- surface reaction MoO(HCl)NCl3(ads) → MoONCl3(ads) + HCl(ads) on Mo/N-terminated β-Mo2N(001): optB88-vdW//rev-vdW-DF2 (remark: this method puts whole depositions too far uphill) reaction energy (each species adsorbed separately) -0.11 eV
- non-crystalline Al2O3 layer over a non-crystalline InGaZnO4 underlayer, Ga atom (bonded to 5 O at 1.86 to 2.02 Å; 0.9 Å into the amorphous InGaZnO4 from the interface) in a stack: r²SCAN ΔSCF on HSE06 geometries (remark: atoms' shifts narrowly missed their lab check; one small model of the interface) core-level Ga 2p binding-energy shift (relative to the mean line inside the amorphous InGaZnO4) -0.21 eV
- non-crystalline HfO2 layer over a non-crystalline SiO2 underlayer, interstitial H (charge -1; 0.5 Å into the amorphous SiO2 from the interface; nearest its centre are H at 0.0 Å, Hf at 1.8 Å and O at 2.5 Å) in a stack: PBEsol on HSE06 geometries (remark: atoms' shifts narrowly missed their lab check; one small model of the interface; includes a wider rearrangement of the stack) initial-state Hf 4f binding-energy shift caused by the defect (one atom 1.8 Å from the defect's centre) -0.32 eV, initial-state O 1s binding-energy shift caused by the defect (one atom 2.5 Å from the defect's centre) -0.40 eV, initial-state O 1s binding-energy shift caused by the defect (one atom 2.6 Å from the defect's centre, the lower in value of 2 sorts there) -0.10 eV, initial-state O 1s binding-energy shift caused by the defect (one atom 2.6 Å from the defect's centre, the higher in value of 2 sorts there) 0.61 eV, initial-state O 1s binding-energy shift caused by the defect (one atom 2.7 Å from the defect's centre) -0.27 eV, initial-state O 1s binding-energy shift caused by the defect (one atom 2.9 Å from the defect's centre) 0.43 eV
- a shorted capacitor of wurtzite Al0.67Sc0.33N (0001) between Mo(110) electrodes, 8 cation planes thick, ordered alloy with zigzag chains of the rarer cation, bcc Mo strained to fit the film, abrupt single-domain model, with 2/3 N added for each outermost cation at its top interface, polarized away from the top interface: RPBE on r²SCAN+rVV10 geometries (remark: not checked against measurements; an electrode reconstructed; includes any change in the interface's reconstruction) energy change from the stoichiometric interface (relative to N2 at 0 K, uncorrected) -0.11 eV per N added